Formula	Space group	Functional	Result
Fe6Ir2GaGe3	P-6m2	r²SCAN	volume 13.3 Å³/atom
Ag12Au4Te7Se	R32	r²SCAN	formation energy -0.11 eV/atom
Pd3Sc2S6	P63/mmc	rev-vdW-DF2	formation energy -0.97 eV/atom
KHf2V3O12	R-3c	r²SCAN+rVV10	volume 16.6 Å³/atom
AgBSe2	I-42d	r²SCAN	calculated band gap 2.14 eV
VAs2O4	P42/mbc	r²SCAN	density 4.41 g/cm³; energy above competing phases 135 meV/atom; cohesive energy 4.71 eV/atom
Ti2CoPd5	Cmcm	GGA-PBEsol	calculated band gap 0.00 eV
2H-stannic sulfide	-	r²SCAN+rVV10	magnetic moment 0.00 μB/atom
Ti2MoSn	Cmcm	r²SCAN	formation energy -0.37 eV/atom
HfTi2O5	P63/mmc	r²SCAN+U	formation energy -3.19 eV/atom
NaSi2N3	Cmc21	G₀W₀@r²SCAN	calculated least direct gap by G0W0 with spin-orbit coupling 6.65 eV; calculated excess of the least direct gap over the band gap by G0W0 with spin-orbit coupling 0.08 eV
Ti2AuZnSb3	P63mc	r²SCAN+rVV10	largest atomic moment 0.79 μB; magnetisation 0.00 T; size of the spin polarisation at Fermi level 0.00 %